Within r2SCAN, orthorhombic MnScGaS<sub>4</sub> (Pnma) is found to have a mean atomic volume of 20.7 A^3/atom.

monoclinic Al<sub>2</sub>Ge<sub>3</sub>O<sub>9</sub> (P2/m) was studied in HSE06, where its mean atomic volume equals 10.6 A^3/atom.

tetragonal CuZn<sub>2</sub>GaTe<sub>4</sub> (I-42m) was studied in r2SCAN, where its mean atomic volume equals 27.9 A^3/atom.

Within r2SCAN, KZnGa2P3 (Ama2) is found to have a mean atomic volume of 22.1 A^3/atom.

monoclinic Hg<sub>3</sub>V<sub>2</sub>O<sub>6</sub> (P2<sub>1</sub>/c) was studied in r2SCAN, where its mean atomic volume equals 15.7 A^3/atom.

tetragonal TiV<sub>2</sub>Pt (P4<sub>2</sub>/mmc) was studied in r2SCAN, where its mean atomic volume equals 14.4 A^3/atom.

Within r2SCAN, cubic La<sub>4</sub>NiTe<sub>4</sub> (P-43m) is found to have a mean atomic volume of 31.2 A^3/atom.

tetragonal Bi<sub>2</sub>GaS<sub>4</sub> (P-4m2) was studied in r²SCAN+rVV10, where its mean atomic volume equals 25.2 A^3/atom.

trigonal CdMnS<sub>2</sub> (P3m1) was studied in r2SCAN, where its mean atomic volume equals 23.4 A^3/atom.

Within r2SCAN, monoclinic Ca<sub>2</sub>MgAl<sub>3</sub>Si<sub>3</sub>P (Pm) is found to have a mean atomic volume of 21.3 A^3/atom.

Within r2SCAN, cubic MoC (Pm-3m) is found to have a mean atomic volume of 12.3 A^3/atom.

tetragonal BeHgSi<sub>2</sub>As<sub>4</sub> (I-4) was studied in HSEsol, where its mean atomic volume equals 20.8 A^3/atom.

Within r2SCAN, triclinic KNaSnSi<sub>3</sub>As<sub>6</sub> (P-1) is found to have a mean atomic volume of 25.8 A^3/atom.

Within r2SCAN, hexagonal HfPd<sub>2</sub> (P6<sub>2</sub>22) is found to have a mean atomic volume of 16.7 A^3/atom.

Within r2SCAN, rhombohedral BeAl<sub>10</sub>O<sub>16</sub> (R3m) is found to have a mean atomic volume of 8.9 A^3/atom.

Within r²SCAN+rVV10, tetragonal K<sub>2</sub>In<sub>2</sub>BiAs (P4mm) is found to have a mean atomic volume of 34.0 A^3/atom.